formula	symmetry	method	result
hexagonal holmium manganese gallium silicide (Ho3Mn3Ga2Si)	#189	r2SCAN meta-GGA	rms atomic displacement of holmium per Cartesian direction at 298 K 0.081 angstrom; rms atomic displacement of manganese per Cartesian direction at 298 K 0.086 angstrom; rms atomic displacement of gallium per Cartesian direction at 298 K 0.082 angstrom; rms atomic displacement of silicon per Cartesian direction at 298 K 0.091 angstrom
tetragonal chromium titanium tantalum oxide (CrTiTaO6)	#102	r2SCAN+U	rms atomic displacement of chromium per Cartesian direction at 298 K 0.054 angstrom; rms atomic displacement of titanium per Cartesian direction at 298 K 0.077 angstrom; rms atomic displacement of tantalum per Cartesian direction at 298 K 0.068 angstrom; rms atomic displacement of oxygen per Cartesian direction at 298 K 0.069 angstrom
beta-InSe	P63/mmc	r2SCAN+rVV10	rms atomic displacement of indium per Cartesian direction at 298 K 0.125 angstrom; rms atomic displacement of selenium per Cartesian direction at 298 K 0.120 angstrom
CoCO3	Pnma	r2SCAN+U	rms atomic displacement of cobalt per Cartesian direction at 298 K 0.077 angstrom; rms atomic displacement of carbon per Cartesian direction at 298 K 0.074 angstrom; rms atomic displacement of oxygen per Cartesian direction at 298 K 0.088 angstrom
tetragonal Yb-Ir-In compound Yb2IrIn8	#123	r2SCAN meta-GGA	rms atomic displacement of ytterbium per Cartesian direction at 298 K 0.088 angstrom; rms atomic displacement of iridium per Cartesian direction at 298 K 0.083 angstrom; rms atomic displacement of indium per Cartesian direction at 298 K 0.100 angstrom
tetragonal UOBr3 (uranium oxide tribromide)	#136	r2SCAN+rVV10	rms atomic displacement of uranium per Cartesian direction at 298 K 0.117 angstrom; rms atomic displacement of oxygen per Cartesian direction at 298 K 0.149 angstrom; rms atomic displacement of bromine per Cartesian direction at 298 K 0.168 angstrom
orthorhombic cesium silver niobium sulfide (Cs2AgNbS4)	#70	r2SCAN+rVV10	rms atomic displacement of cesium per Cartesian direction at 298 K 0.179 angstrom; rms atomic displacement of silver per Cartesian direction at 298 K 0.177 angstrom; rms atomic displacement of niobium per Cartesian direction at 298 K 0.124 angstrom; rms atomic displacement of sulfur per Cartesian direction at 298 K 0.155 angstrom
monoclinic MnB2S4O16	#14	r2SCAN+U	rms atomic displacement of manganese per Cartesian direction at 298 K 0.104 angstrom; rms atomic displacement of boron per Cartesian direction at 298 K 0.103 angstrom; rms atomic displacement of sulfur per Cartesian direction at 298 K 0.099 angstrom; rms atomic displacement of oxygen per Cartesian direction at 298 K 0.134 angstrom
orthorhombic rubidium sodium aluminum arsenide (Rb2NaAlAs2)	#72	r2SCAN+rVV10	rms atomic displacement of rubidium per Cartesian direction at 298 K 0.147 angstrom; rms atomic displacement of sodium per Cartesian direction at 298 K 0.133 angstrom; rms atomic displacement of aluminum per Cartesian direction at 298 K 0.104 angstrom; rms atomic displacement of arsenic per Cartesian direction at 298 K 0.109 angstrom
monoclinic potassium lanthanum palladium oxide (KLaPdO3)	#12	r2SCAN meta-GGA	rms atomic displacement of potassium per Cartesian direction at 298 K 0.114 angstrom; rms atomic displacement of lanthanum per Cartesian direction at 298 K 0.077 angstrom; rms atomic displacement of palladium per Cartesian direction at 298 K 0.070 angstrom; rms atomic displacement of oxygen per Cartesian direction at 298 K 0.096 angstrom
CrSiAsO	Pmc21	r2SCAN meta-GGA	rms atomic displacement of chromium per Cartesian direction at 298 K 0.080 angstrom; rms atomic displacement of silicon per Cartesian direction at 298 K 0.093 angstrom; rms atomic displacement of arsenic per Cartesian direction at 298 K 0.082 angstrom; rms atomic displacement of oxygen per Cartesian direction at 298 K 0.087 angstrom
MgCu4Sn-type YMgNi4	-	r2SCAN meta-GGA	rms atomic displacement of yttrium per Cartesian direction at 298 K 0.075 angstrom; rms atomic displacement of magnesium per Cartesian direction at 298 K 0.091 angstrom; rms atomic displacement of nickel per Cartesian direction at 298 K 0.076 angstrom
monoclinic barium nickel fluoride (Ba2Ni3F10)	#12	r2SCAN+U	rms atomic displacement of barium per Cartesian direction at 298 K 0.094 angstrom; rms atomic displacement of nickel per Cartesian direction at 298 K 0.079 angstrom; rms atomic displacement of fluorine per Cartesian direction at 298 K 0.113 angstrom
monoclinic strontium yttrium platinum oxide (Sr2YPtO6)	#14	r2SCAN meta-GGA	rms atomic displacement of strontium per Cartesian direction at 298 K 0.091 angstrom; rms atomic displacement of yttrium per Cartesian direction at 298 K 0.063 angstrom; rms atomic displacement of platinum per Cartesian direction at 298 K 0.052 angstrom; rms atomic displacement of oxygen per Cartesian direction at 298 K 0.092 angstrom
cubic Cr4GeTe8	#216	r2SCAN+rVV10	rms atomic displacement of chromium per Cartesian direction at 298 K 0.107 angstrom; rms atomic displacement of germanium per Cartesian direction at 298 K 0.103 angstrom; rms atomic displacement of tellurium per Cartesian direction at 298 K 0.107 angstrom
cubic K2Sn2O3	-	r2SCAN meta-GGA	rms atomic displacement of potassium per Cartesian direction at 298 K 0.130 angstrom; rms atomic displacement of tin per Cartesian direction at 298 K 0.103 angstrom; rms atomic displacement of oxygen per Cartesian direction at 298 K 0.140 angstrom